First-principles data

DFT-HSE06 predicts that ordered Mg0.5Zn0.5S0.5Se0.5 [P2/m] (remark: doubtful: it includes the strain energy of another functional's geometry) has an energy of formation of -1.03 eV per atom.